We ran r2SCAN+rVV10 on KCuTe2 (P4/mbm) and found that its total magnetic moment per atom is 0.00 μB per atom.